Crystal  Case  Method  Remark  min E$_{seg}$ vs. substitutional solute in bulk Mo (E$_{seg}$ < 0: segregation favored) [eV]
bcc Mo Σ13 (431)[$\bar{1}$11] symmetric tilt grain boundary containing Nb  Γ = 1/1.01 atoms/nm²  r2SCAN  this method missed its lab check  -0.30